At the DFT (r2SCAN) level, Ca2YZn4Si4 (Immm, orthorhombic) shows a G of 57.0 GPa, a modulus of elasticity of 137 GPa, a Poisson ratio (ν) of 0.21, a mass density of 4.31 g/cc, an inverse volume compressibility of 76.5 GPa and a universal anisotropy factor A_U of 0.13. At the DFT (r2SCAN) level, BaPt2Al2 (I4/mmm, tetragonal) shows a G of 24.6 GPa, a modulus of elasticity of 64.2 GPa, a Poisson ratio (ν) of 0.30, a mass density of 8.90 g/cc, an inverse volume compressibility of 48.9 GPa and a universal anisotropy factor A_U of 1.5.